Computed values

Mn5SbTe2 (I4/mmm, tetragonal); rVV10; net magnetic moment μ: 1.30 Bohr magnetons per atom